With harmonic transition-state theory on optB88-vdW//rev-vdW-DF2, we obtain for the reaction Mo(CH2CHCH2)Cp(CO)2* → Mo(CH2CHCH2)(CO)2* + (Cp)* on Mo(321) precovered with 10.8 O per nm² (1.67 nm² of surface per periodic cell) (remark: the same calculation in rev-vdW-DF2 missed its lab check on clean surfaces' barriers; the barrier may be far too high, as the path may not begin at the reactant's lowest pose; the layer rearranges into a higher form than its reference, and a lower one may exist; the path may rise further; any barrier to entering the layer is left out; only an estimate, as no saddle converged; may be too fast, as any rise to the separated fragments isn't counted) a base-10 logarithm of the reaction probability per incident gas molecule at 300 °C, if not blocked by the layer of -11.9.